r2SCAN+D3(BJ) run on AlGa₂NO₇ [#8] (remark: doubtful) finished: m_e* = 7.56 mₑ
DFT (PBEsol) run on Sc2GaAlN4 [P4/mmm] finished: m_e* = 0.29 mₑ
r2SCAN meta-GGA run on Na₃PSe₃S [#160] finished: m_e* = 0.58 mₑ
SCAN run on PbB₂Se₂S₂ [#5] (remark: doubtful) finished: m_e* = 0.88 mₑ
DFT-LDA run on Li₂Nb₂Se₃O [#156] finished: m_e* = 0.56 mₑ
vdW-DF3-opt2 run on double half-Heusler Ti₂Ni₂InSb (remark: doubtful) finished: m_e* = 0.72 mₑ
r2SCAN meta-GGA run on Pb₃HgSTe₃ [#160] (remark: doubtful: the gap is so narrow that the bands may be inverted) finished: m_e* = 0.19 mₑ
HISS+SOC run on Na2NiSnTe4 [I-4] finished: m_e* = 0.50 mₑ
DFT (PBEsol) run on RbScGeBr₆ [#149] (remark: doubtful) finished: m_e* = 7.27 mₑ
DFT (PBEsol) run on Zr2Ti2PdPt3Si4 [Fmm2] finished: m_e* = 0.53 mₑ
OFR2 run on Ba₃HgN₂O [#123] (remark: doubtful: the gap is so narrow that the bands may be inverted) finished: m_e* = 0.39 mₑ
DFT (PBEsol) run on AgBO2 [I-42d] finished: m_e* = 0.48 mₑ
r2SCAN meta-GGA run on Ga₃B₂P₅ [#44] finished: m_e* = 0.31 mₑ
SG4 run on AuScS₂ [#166] (remark: doubtful) finished: m_e* = 0.38 mₑ
DFT (PBEsol) run on Sc₂GaAl₂N₅ [#119] finished: m_e* = 0.44 mₑ
PBEsol+SOC run on BiCrO3 [R-3c] (remark: not the ground state; doubtful: the gap is so narrow that the bands may be inverted) finished: m_e* = 0.62 mₑ